We ran r2SCAN meta-GGA on ordered Ba0.25Sr0.75Ag (Im-3m) and found that its nearest neighbours (Ba–Ag) is 3.41 Å and its nearest neighbours (Sr–Ag) is 3.41 Å. We ran r2SCAN+U on selenate jarosite RbFe3(SeO4)2(OH)6 and found that its Curie Weiss temperature is -435 K. We ran r2SCAN meta-GGA on ordered Hf0.5Zr1.5Se3 (C2/m) and found that its formation energy is -1.54 eV per atom. We ran r2SCAN meta-GGA on SrAu4In2Al (R-3m) and found that its states at the Fermi level is 0.30 per eV per atom.